Formula & Case & Method & Remark & Result \\
\hline
acid hydrolysis of the Si–O bond in the low-k organosilicate cluster model Si(CH$_{3}$)(OH)$_{2}$-OSi(OH)$_{3}$ by aqueous H$_{3}$O⁺ & explicit solvation by 3 further H2O, 1 mol dm⁻³ etchant, direct mechanism involving no adduct, as an alternative to the lowest route found & ωB97M-V/C-PCM//B3LYP-D4 & this method missed its lab check; probably too high, as the hydronium must stay beside the bond & Gibbs energy barrier at 25 °C (largest rise from the reactants or any minimum reached first) 102.5 kJ/mol \\
the aqueous cleavage of the Ti-N bond of Ti(OH)3-NHTi(OH)3 (a cluster model of the oxidised surface of a nitride of Ti) by HBr & 3 further explicit waters, etchant at 1 mol/L, its parts already together, a path on which the metal first binds the new group & ωB97M-V/SMD//B3LYP-D4 & this method missed its lab check; the metal has fewer neighbors than in many solids, so may react far more easily than its film; the metal may hold too few waters; ωB97M-V's barriers on metals are below measured ones; forms with a further bridge, which can be much lower, were left out & Gibbs energy barrier at 25 °C (largest rise from the reactants or any minimum reached first) 34.7 kJ/mol; log10 of the Eyring rate per bond in s⁻¹ (25 °C, 1 mol/L of preassociated etchant) 6.7 \\
the aqueous oxidation of the Si-C bond of SiF3-CH3 (a cluster model of a low-k organosilicate) by H2SO5 & 3 further explicit waters, etchant at 1 mol/L, its parts already together, multistep oxidation & ωB97M-V/C-PCM//B3LYP-D4 & this method missed its lab check; B3LYP-D4 and ωB97M-V disagree, so the saddle may be misplaced; probably too high, as this functional overestimates saddles with a long O-O bond & Gibbs energy barrier at 25 °C (largest rise from the reactants or any minimum reached first) 180.5 kJ/mol; log10 of the Eyring rate per bond in s⁻¹ (25 °C, 1 mol/L of preassociated etchant) -18.8 \\
aqueous cleavage of the Sn-O bond of Sn(OH)3-OGa(OH)2(H2O) (a cluster model of an oxide of In, Ga, Zn or Sn, such as IGZO or ITO) by H2O2 (keeping its O-O bond) & microsolvated by 3 additional H2O, etchant at 1 M, associative route (new group binds the metal first), not the lowest identified & ωB97M-V/C-PCM//B3LYP-D4 & this method missed its lab check; the metal has fewer neighbors than in many solids, so may react far more easily than its film; the metal may hold too few waters; ωB97M-V's barriers on metals are below measured ones; forms with a further bridge, which can be much lower, were left out & Gibbs energy barrier at 25 °C (largest rise from the reactants or any minimum reached first) 66.4 kJ/mol \\
the aqueous cleavage of the Si-Si bond of Si(SiH3)F2-SiH3 (a cluster model of silicon) by H2F3⁻ & 3 further explicit waters, etchant at 1 mol/L, associative path & PBE0-D3(BJ)/SMD//B3LYP-D4 & this method missed its lab check; rough, as its top isn't a saddle & Gibbs energy barrier at 25 °C (largest rise from the reactants or any minimum reached first) 72.1 kJ/mol; log10 of the Eyring rate per bond in s⁻¹ (25 °C, 1 mol/L of etchant) 0.2 \\
the aqueous cleavage of the Si-O bond of Si(OH)F2-OSiH3 (a cluster model of SiO2) by HO2⁻ (keeping its O-O bond) & 3 further explicit waters, etchant at 1 mol/L, an alternative to the lowest path found, associative path & LC-ωPBE-D3(BJ)/SMD//B3LYP-D4 & this method missed its lab check & Gibbs energy barrier at 25 °C (largest rise from the reactants or any minimum reached first) 86.5 kJ/mol \\
HF$_{2}$⁻-induced splitting of Sc(OH)$_{2}$(H$_{2}$O)-NHSc(OH)$_{2}$(H$_{2}$O) (ScN model cluster) at its Sc–N bond under aqueous conditions & 3 additional explicit water molecules, 1 M etchant, pathway in which the metal first binds the incoming group & PBE0-D3(BJ)/SMD//B3LYP-D4 & this method missed its lab check; the metal has fewer neighbors than in many solids, so may react far more easily than its film; the metal may hold too few waters; ωB97M-V's barriers on metals are below measured ones; forms with a further bridge, which can be much lower, were left out & Gibbs energy barrier at 25 °C (largest rise from the reactants or any minimum reached first) 44.2 kJ/mol; log10 of the Eyring rate per bond in s⁻¹ (25 °C, 1 mol/L of etchant) 5.0 \\
HBr attack on a GaCl$_{2}$(H$_{2}$O)-SbH$_{2}$ cluster representing GaSb with Ga–Sb bond rupture in aqueous medium & 3 more waters included explicitly, 1 mol dm⁻³ etchant with its components already associated, metal first takes up the new ligand & PBE0-D3(BJ)/SMD//B3LYP-D4 & this method missed its lab check; the metal has fewer neighbors than in many solids, so may react far more easily than its film; the metal may hold too few waters; ωB97M-V's barriers on metals are below measured ones & Gibbs energy barrier at 25 °C (largest rise from the reactants or any minimum reached first) 71.7 kJ/mol; log10 of the Eyring rate per bond in s⁻¹ (25 °C, 1 mol/L of preassociated etchant) 0.2 \\
cleavage of the Si–O bond in the Ga silicate model cluster Si(OH)$_{3}$-OGa(OH)$_{2}$(H$_{2}$O) by aqueous H$_{3}$PO$_{4}$ & 3 additional explicit H₂O, etchant at 1 mol L⁻¹, associative reaction path & r2SCAN-D4/SMD//B3LYP-D4 & this method missed its lab check; the metal has fewer neighbors than in many solids, so may react far more easily than its film; the metal may hold too few waters; forms with a further bridge, which can be much lower, were left out & Gibbs energy barrier at 25 °C (largest rise from the reactants or any minimum reached first) 54.9 kJ/mol; log10 of the Eyring rate per bond in s⁻¹ (25 °C, 1 mol/L of etchant) 3.2 \\
Si-N cleavage reaction in silicon nitride wet etching by aqueous HF$_{2}$⁻ (model cluster Si(NH$_{2}$)(OH)$_{2}$-N(SiH$_{3}$)$_{2}$) & 1 M etchant, 3 more waters treated explicitly, associative channel, distinct from the lowest-lying path found & ωB97M-V/C-PCM//B3LYP-D4 & this method missed its lab check; ωB97M-V's Si-N barriers are far below those from measured etch rates & Gibbs energy barrier at 25 °C (largest rise from the reactants or any minimum reached first) 64.0 kJ/mol \\
the aqueous oxidation of the Ga-As bond of Ga(OH)2(H2O)-AsH2 (a cluster model of GaAs) by H2O2 & 1 further explicit water, etchant at 1 mol/L, multistep oxidation & LC-ωPBE-D3(BJ)/SMD//B3LYP-D4 & this method missed its lab check; B3LYP-D4 and ωB97M-V disagree, so the saddle may be misplaced; the metal has fewer neighbors than in many solids, so may react far more easily than its film; the metal may hold too few waters; ωB97M-V's barriers on metals are below measured ones & Gibbs energy barrier at 25 °C (largest rise from the reactants or any minimum reached first) 133.9 kJ/mol; log10 of the Eyring rate per bond in s⁻¹ (25 °C, 1 mol/L of etchant) -10.7 \\
the aqueous cleavage of the Si-N bond of SiF3-N(SiH3)2 (a cluster model of silicon nitride) by water (helped by H2PO4⁻) & 3 further explicit waters, etchant at 1 mol/L, an alternative to the lowest path found, associative path & r2SCAN-D4/SMD//B3LYP-D4 & this method missed its lab check; ωB97M-V's Si-N barriers are far below those from measured etch rates & Gibbs energy barrier at 25 °C (largest rise from the reactants or any minimum reached first) 54.3 kJ/mol \\